Computed values

The band of the Si-H stretch of SiH bonded to three Si (2 modes per cell) at the reacting site before the step BH3(g) + H* → BH2* + H2(g) (at a surface Si atom) on H-passivated Si(001)-2×1 (slab model with a cell area of 2.4 nm²) was studied in r²SCAN+rVV10, where its harmonic frequency ω of the band's lowest-frequency mode equals 2151 cm^-1, its highest harmonic frequency in the band equals 2157 cm^-1, its harmonic vibrational frequency for an electric field normal to the surface equals 2157 cm^-1 and its harmonic IR band position for light polarized parallel to the surface equals 2151 cm^-1.

Within r²SCAN+rVV10, ferroelectric orthorhombic (Pca2_1) Hf0.5Zr0.5O2(001) sandwiched between short-circuited Si-terminated MoSi2(001) electrodes (8 cation planes thick, ordered alloy, tetragonal MoSi2 strained to fit the film, abrupt single-domain model, polarization counted from cubic fluorite, polarized from bottom to top, with one O moved from the film's outermost layer into the electrode at the bottom interface, one per 53 Å², neutral cell) (remark: not checked against measurements; an unfinished lab check has two electrodes in the wrong order) is found to have an energy change on moving that oxygen atom into the electrode of 3.76 eV.